{"compound": "the product complex of the gas-phase silylation GaF3 + Si2H6 → Ga(SiH3)F2 + SiH3F", "system": "singlet", "method": "PW6B95-D3(BJ)//ωB97X-D3(BJ)", "remark": "not checked against measurements", "298 K enthalpy referenced to the isolated reactants [kJ/mol]": -137.9}
{"compound": "the reactant complex of the gas-phase abstraction Ir(acac)(CO)2 + CH3 → Ir(CH3C(O)CHC(CH2)O)(CO)2 + CH4", "system": "doublet; acac: acetylacetonate", "method": "PBE0-D3(BJ)//ωB97X-D3(BJ)", "remark": "not checked against measurements", "298 K enthalpy referenced to the isolated reactants [kJ/mol]": -4.5}
{"compound": "an intermediate of the gas-phase ligand exchange MoF5 + Al(CH3)2Cl → MoClF4 + Al(CH3)2F", "system": "doublet, with both the old and the new bonds", "method": "r2SCAN-D4//ωB97X-D3(BJ) (ωB97X-V for some structures)", "remark": "not checked against measurements", "298 K enthalpy referenced to the isolated reactants [kJ/mol]": -149.2}
{"compound": "the product complex of the gas-phase ligand exchange ZrF4 + Al(CH3)2Cl → ZrClF3 + Al(CH3)2F", "system": "singlet", "method": "ωB97M-V//ωB97X-D3(BJ)", "remark": "not checked against measurements", "298 K enthalpy referenced to the isolated reactants [kJ/mol]": -140.4}
{"compound": "reactant-side complex (gas-phase protolysis, AlF3 + HI → AlF2I + HF)", "system": "S = 0", "method": "r2SCAN-D4//ωB97X-D3(BJ)", "remark": "not checked against measurements", "298 K enthalpy referenced to the isolated reactants [kJ/mol]": -46.1}
{"compound": "reactant complex of the gas-phase oxidative addition CuCp + Si2H6 → Cu(SiH3)2Cp", "system": "S = 0", "method": "r2SCAN-D4//ωB97X-D3(BJ)", "remark": "not checked against measurements", "298 K enthalpy referenced to the isolated reactants [kJ/mol]": -156.0}
{"compound": "post-reactive complex for Nb(CH3)3Cl2 + AlH3 → NbH(CH3)2Cl2 + AlH2(CH3) (ligand exchange, gas phase)", "system": "S = 0", "method": "PW6B95-D3(BJ)//ωB97X-D3(BJ)", "remark": "not checked against measurements", "298 K enthalpy referenced to the isolated reactants [kJ/mol]": -136.8}
{"compound": "entrance-channel complex for gas-phase formation of CH3N(CH3)SiH2SiHCl2 from SiH3N(CH3)2 and SiCl2 by insertion", "system": "S = 0", "method": "ωB97M-V//ωB97X-D3(BJ)", "remark": "not checked against measurements", "298 K enthalpy referenced to the isolated reactants [kJ/mol]": -89.7}
{"compound": "entrance-channel complex for gas-phase formation of Sc(SiClF2)Cl2 from ScCl3 and SiF2 by insertion", "system": "S = 0", "method": "ωB97M-V//ωB97X-D3(BJ)", "remark": "not checked against measurements", "298 K enthalpy referenced to the isolated reactants [kJ/mol]": -109.1}
{"compound": "reactant complex of the gas-phase abstraction Ru(cymene)(tmm) + H → Ru(cyclo[C(CH(CH2)(CH3))CHCHC(CH3)CHCH])(tmm) + H2", "system": "doublet; cymene: p-cymene, tmm: trimethylenemethane", "method": "r2SCAN-D4//ωB97X-D3(BJ)", "remark": "not checked against measurements", "298 K enthalpy referenced to the isolated reactants [kJ/mol]": -1.9}
{"compound": "post-reactive complex for HfCl4 + Al(CH3)3 → Hf(CH3)Cl3 + Al(CH3)2Cl (ligand exchange, gas phase)", "system": "S = 0", "method": "ωB97M-V//ωB97X-D3(BJ)", "remark": "not checked against measurements", "298 K enthalpy referenced to the isolated reactants [kJ/mol]": -80.2}
{"compound": "product complex of the gas-phase reaction Hf(CH3)2Cp2 + Si(NH2)4 → Hf(NHSi(NH2)3)(CH3)2Cp + CpH", "system": "singlet; second reactant: a molecular model of an amino group; surface modeled: silicon nitride", "method": "ωB97M-V//ωB97X-D3(BJ)", "remark": "not checked against measurements", "298 K enthalpy referenced to the isolated reactants [kJ/mol]": 20.2}
{"compound": "entrance-channel complex for gas-phase formation of Ta(SiH2I)I4 from TaI5 and SiH2 by insertion", "system": "S = 0", "method": "PBE0-D3(BJ)//ωB97X-D3(BJ)", "remark": "not checked against measurements", "298 K enthalpy referenced to the isolated reactants [kJ/mol]": -148.6}
{"compound": "entrance-channel complex of the protolysis TiBr4(g) + HN(CH3)2(g) → Ti(N(CH3)2)Br3(g) + HBr(g)", "system": "S = 0", "method": "PBE0-D3(BJ)//ωB97X-D3(BJ)", "remark": "not checked against measurements", "298 K enthalpy referenced to the isolated reactants [kJ/mol]": -76.3}
{"compound": "precursor complex for gas-phase formation of MoO(NH2NH)(OH)I2 by addition of MoO2I2 and N2H4", "system": "S = 0", "method": "PW6B95-D3(BJ)//ωB97X-D3(BJ)", "remark": "not checked against measurements", "298 K enthalpy referenced to the isolated reactants [kJ/mol]": -72.7}
{"compound": "product complex of the gas-phase silylation MoH2Cp2 + SiH4 → MoH2(SiH3)Cp + CpH", "system": "S = 0", "method": "PBE0-D3(BJ)//ωB97X-D3(BJ)", "remark": "not checked against measurements", "298 K enthalpy referenced to the isolated reactants [kJ/mol]": -12.8}
{"compound": "product-side complex in the gas-phase protolytic ligand exchange Rh(CH2CHCH2)3 + HI → Rh(CH2CHCH2)2I + CH3CHCH2", "system": "S = 0", "method": "ωB97M-V//ωB97X-D3(BJ)", "remark": "not checked against measurements", "298 K enthalpy referenced to the isolated reactants [kJ/mol]": -133.4}
{"compound": "reactant complex of the gas-phase ligand exchange SiHCl3 + Al(N(CH3)2)3 → SiHCl2N(CH3)2 + Al(N(CH3)2)2Cl", "system": "S = 0", "method": "r2SCAN-D4//ωB97X-D3(BJ)", "remark": "not checked against measurements", "298 K enthalpy referenced to the isolated reactants [kJ/mol]": -32.6}
{"compound": "product complex of the gas-phase ligand exchange BCl3 + Al(N(CH3)2)3 → BCl2N(CH3)2 + Al(N(CH3)2)2Cl", "system": "S = 0", "method": "PW6B95-D3(BJ)//ωB97X-D3(BJ)", "remark": "not checked against measurements", "298 K enthalpy referenced to the isolated reactants [kJ/mol]": -299.2}
{"compound": "reactant complex of the gas-phase protolysis NiCp2 + N2H4 → Ni(NH2NH)Cp + CpH", "system": "total spin 1", "method": "r2SCAN-D4//ωB97X-D3(BJ)", "remark": "not checked against measurements", "298 K enthalpy referenced to the isolated reactants [kJ/mol]": -12.6}
{"compound": "product complex of the gas-phase silylation Ta((CH3)3CN)(N(CH3)2)3 + SiH4 → Ta((CH3)3CN)(N(CH3)2)2(SiH3) + HN(CH3)2", "system": "S = 0", "method": "ωB97M-V//ωB97X-D3(BJ)", "remark": "not checked against measurements", "298 K enthalpy referenced to the isolated reactants [kJ/mol]": 14.4}
{"compound": "reactant complex of the gas-phase abstraction Ru(dmpd)2 + CH3 → Ru(CH3C(CH2)CHC(CH2)CH2)(dmpd) + CH4", "system": "doublet; dmpd: 2,4-dimethylpentadienyl", "method": "r2SCAN-D4//ωB97X-D3(BJ)", "remark": "not checked against measurements", "298 K enthalpy referenced to the isolated reactants [kJ/mol]": -2.5}
{"compound": "gas-phase ZrF4 + SiH2 → Zr(SiH2F)F3 insertion intermediate", "system": "spin singlet, original and newly formed bonds coexisting", "method": "PBE0-D3(BJ)//ωB97X-D3(BJ)", "remark": "not checked against measurements", "298 K enthalpy referenced to the isolated reactants [kJ/mol]": -118.4}
{"compound": "post-reactive complex for AlH(CH3)2 + BCl3 → AlH(CH3)Cl + BCl2CH3 (ligand exchange, gas phase)", "system": "S = 0", "method": "PW6B95-D3(BJ)//ωB97X-D3(BJ)", "remark": "not checked against measurements", "298 K enthalpy referenced to the isolated reactants [kJ/mol]": -214.3}
{"compound": "the reactant complex of the gas-phase oxidative addition Ru(C2H5)Cp(CO) + SiH2Cl2 → Ru(SiH2Cl)(C2H5)CpCl(CO)", "system": "singlet", "method": "ωB97M-V//ωB97X-D3(BJ)", "remark": "not checked against measurements", "298 K enthalpy referenced to the isolated reactants [kJ/mol]": -114.2}
{"compound": "reactant complex of the gas-phase protolysis TiCpCl3 + HCOOH → Ti(HCOO)CpCl2 + HCl", "system": "S = 0", "method": "PW6B95-D3(BJ)//ωB97X-D3(BJ)", "remark": "not checked against measurements", "298 K enthalpy referenced to the isolated reactants [kJ/mol]": -29.7}
{"compound": "intermediate of the gas-phase reaction Hf(N(CH3)2)3Cp + cyclo[OSiH2OSiH2] → Hf(OSiH2OSiH2N(CH3)2)(N(CH3)2)2Cp", "system": "singlet, with both the old and the new bonds; second reactant: a molecular model of a siloxane ring of two Si; surface modeled: silica", "method": "PW6B95-D3(BJ)//ωB97X-D3(BJ)", "remark": "not checked against measurements", "298 K enthalpy referenced to the isolated reactants [kJ/mol]": -123.4}
{"compound": "the reactant complex of the gas-phase ligand exchange MoO2F2 + BH3 → MoH(O)2F + BH2F", "system": "singlet", "method": "PW6B95-D3(BJ)//ωB97X-D3(BJ)", "remark": "not checked against measurements", "298 K enthalpy referenced to the isolated reactants [kJ/mol]": -89.8}
{"compound": "product complex of the gas-phase reaction WF6 + Si(OOH)(OSiH3)3 → W(OOSi(OSiH3)3)F5 + HF", "system": "singlet; second reactant: a molecular model of a hydroperoxide; surface modeled: silica", "method": "ωB97M-V//ωB97X-D3(BJ)", "remark": "not checked against measurements", "298 K enthalpy referenced to the isolated reactants [kJ/mol]": -8.5}
{"compound": "pre-reaction complex of the gas-phase oxidative addition Mo(CO)5 + Si2H6 → Mo(SiH3)2(CO)5", "system": "S = 0", "method": "r2SCAN-D4//ωB97X-D3(BJ)", "remark": "not checked against measurements", "298 K enthalpy referenced to the isolated reactants [kJ/mol]": -79.5}
{"compound": "pre-reaction complex of the gas-phase ligand exchange ScCl3 + SiH2I2 → ScCl2I + SiH2ClI", "system": "S = 0", "method": "PBE0-D3(BJ)//ωB97X-D3(BJ)", "remark": "not checked against measurements", "298 K enthalpy referenced to the isolated reactants [kJ/mol]": -71.1}
{"compound": "pre-reaction complex of the gas-phase oxidative addition RhCl(PF3)2 + H2O → RhH(OH)Cl(PF3)2", "system": "S = 0", "method": "PBE0-D3(BJ)//ωB97X-D3(BJ)", "remark": "not checked against measurements", "298 K enthalpy referenced to the isolated reactants [kJ/mol]": -98.6}